Calculated properties

With scalar-relativistic ωB97M-V, we obtain for an isolated pair of neutral He and Os atoms (lowest electronic state found, relative to the separate atoms) (remark: not checked against measurements; lacks spin-orbit coupling, which matters here) an interaction energy (1.2 Å apart) of 6.410 eV, an interaction energy (1.3 Å apart) of 3.955 eV, an interaction energy (1.4 Å apart) of 2.594 eV, an interaction energy (1.5 Å apart) of 1.883 eV, an interaction energy (1.6 Å apart) of 1.544 eV and an interaction energy (1.8 Å apart) of 1.116 eV.

With scalar-relativistic PBE0, we obtain for an isolated pair of neutral S and As atoms (lowest electronic state found, relative to the separate atoms) (remark: not checked against measurements) an interaction energy (1.1 Å apart) of 57.09 eV, an interaction energy (1.2 Å apart) of 35.79 eV, an interaction energy (1.3 Å apart) of 21.16 eV, an interaction energy (1.4 Å apart) of 11.32 eV, an interaction energy (1.5 Å apart) of 4.890 eV and an interaction energy (1.6 Å apart) of 0.811 eV.

Calculations on an isolated pair of neutral N and Ca atoms (lowest electronic state found, relative to the separate atoms) with scalar-relativistic LDA (remark: not checked against measurements) yield an interaction energy (0.9 Å apart) of 36.91 eV, an interaction energy (1 Å apart) of 20.41 eV, an interaction energy (1.1 Å apart) of 11.14 eV, an interaction energy (1.2 Å apart) of 5.784 eV, an interaction energy (1.3 Å apart) of 2.502 eV and an interaction energy (1.4 Å apart) of 0.342 eV.

Calculations on an isolated K⁰–In⁰ atom pair (lowest state found, referenced to the free atoms) with scalar-relativistic MP2 (remark: not checked against measurements) yield an interaction energy (0.7 Å apart) of 572.4 eV, an interaction energy (0.8 Å apart) of 347.2 eV, an interaction energy (0.9 Å apart) of 221.5 eV, an interaction energy (1 Å apart) of 147.3 eV, an interaction energy (1.1 Å apart) of 100.6 eV and an interaction energy (1.2 Å apart) of 69.57 eV.

Calculations on an isolated Cl⁰–Os⁰ atom pair (lowest state found, referenced to the free atoms) with scalar-relativistic r²SCAN (remark: not checked against measurements; lacks spin-orbit coupling, which matters here) yield an interaction energy (1.6 Å apart) of 3.834 eV, an interaction energy (1.8 Å apart) of -1.688 eV and an interaction energy (2 Å apart) of -3.471 eV.

Calculations on an isolated Te⁰–Pt⁰ atom pair (lowest state found, referenced to the free atoms) with scalar-relativistic Hartree-Fock (remark: not checked against measurements) yield an interaction energy (0.9 Å apart) of 523.8 eV, an interaction energy (1 Å apart) of 333.0 eV and an interaction energy (1.1 Å apart) of 214.8 eV.

With scalar-relativistic PBE0, we obtain for an isolated Ar⁰–Ge⁰ atom pair (lowest state found, referenced to the free atoms) (remark: not checked against measurements) an interaction energy (1.8 Å apart) of 4.171 eV, an interaction energy (2 Å apart) of 1.886 eV, an interaction energy (2.2 Å apart) of 0.814 eV, an interaction energy (2.4 Å apart) of 0.315 eV, an interaction energy (2.6 Å apart) of 0.092 eV and an interaction energy (2.8 Å apart) of 0.001 eV.

Calculations on an isolated Mg⁰–Kr⁰ atom pair (lowest state found, referenced to the free atoms) with scalar-relativistic LDA (remark: not checked against measurements) yield an interaction energy (3 Å apart) of 0.093 eV, an interaction energy (3.25 Å apart) of 0.006 eV, an interaction energy (3.5 Å apart) of -0.033 eV and an interaction energy (3.75 Å apart) of -0.045 eV.